DFT results

| Crystal | Symmetry | System | Theory | Remark | Result |
|---|---|---|---|---|---|
| PdPt3 | P4/mmm, tetragonal | - | PW91 | - | density of states within about 0.2 eV of the Fermi energy 1.900 states/eV per atom; mean Fermi velocity ⟨vF⟩ 3.065 10⁵ m/s |
| Ti2Ni2AlSb | R3m | +1.6% biaxial strain in the (0001) plane | PET-OMat-S (machine-learned potential) | - | strain energy 5.937 meV/atom; average in-plane stress (tensile positive) 3.598 GPa |
| ScIn2GaO6 | R3, rhombohedral | +2% biaxial strain parallel to (0001) | LDA | - | orientationally averaged effective hole mass (harmonic average) 1.686 mₑ; strain energy 10.40 meV/atom; average in-plane stress (tensile positive) 7.119 GPa |
| AuTlTe2 | I-4m2 | -0.75% biaxial strain in the (001) plane | PBEsol | - | ε⊥ (normal to the (001) plane) 0.822 % |
| NbTiSiGe | Pmmm, orthorhombic | under 10 GPa | PBE | - | atomic volume 15.0 Å3/atom |
| ScInGa2O6 | P-3m1, trigonal | -3% biaxial (10-10) strain at constant perpendicular cell length | PBEsol | - | min. optical phonon freq. at Γ (imag. as negative) 96.28 cm^-1; average high-frequency dielectric constant 4.371; n_avg (long-wavelength limit, mean over directions) 2.091 |
| CsCl-type AgZn | - | - | PBE | - | density of states within about 0.2 eV of the Fermi energy 0.253 states/eV per atom; mean Fermi velocity ⟨vF⟩ 13.94 10⁵ m/s |
| Sc2GaAlN4 | Imm2 | - | PBE | - | theoretical energy band gap 0.73 eV |
| Zr5S8Se2 | P-3m1, trigonal | at the lattice parameters of Sn5S8Se2 | PBEsol | - | orientationally averaged effective hole mass (harmonic average) 0.302 mₑ |
| orthorhombic magnesium germanium nitride | Pna21, orthorhombic | -0.75% uniaxial strain parallel to [001] | PBEsol | - | strain energy 0.510 meV/atom; uniaxial stress (tension positive) -1.715 GPa |
| CuGe2 | I4/mcm, tetragonal | input structure in space group I4/mcm | PET-OMat-S (machine-learned potential) | - | formation energy from the elements 0.13 eV/atom |
| Pb2CuO2Br | R-3m, rhombohedral | - | PBEsol | - | atomic volume 21.9 Å3/atom |
| monoclinic indium(II) selenide | C2/m, monoclinic | +3.6% biaxial (001) strain at constant perpendicular cell length | PBE+D3(BJ) | - | average nearest-neighbor distance 2.724 Å; distance from indium to the closest atom in its first coordination shell 2.724 Å; longest In bond length in the first coordination shell 2.905 Å |
| Co2TiAl4 | Cm, monoclinic | -0.75% uniaxial strain parallel to [001] | LDA | - | density of states within about 0.2 eV of the Fermi energy 0.634 states/eV per atom; strain energy 0.277 meV/atom; uniaxial stress (tension positive) -0.992 GPa |
| CsY2CuS4 | Cmcm, orthorhombic | - | r2SCAN+rVV10 | doubtful | orientationally averaged effective hole mass (harmonic average) 0.772 mₑ |
| CaMgBiF | P4/nmm, tetragonal | - | optB88-vdW | - | atomic volume 22.5 Å3/atom |